We ran r2SCAN on P on Si's site near the interface of SiO2 on Si0.75Ge0.25(001) strained to Si (a-SiO2 side, 1.1 Å from interface 1, site with 4 O nearest neighbors) (remark: one site in one model; one charge is only metastable; the same calculation in HSE06 missed its lab check) and found that its ε(+1/0) − E_VBM, Si0.75Ge0.25 is 1.33 eV, its ε(+1/-1) − E_VBM, Si0.75Ge0.25 is 0.60 eV and its ε(0/-1) − E_VBM, Si0.75Ge0.25 is -0.12 eV.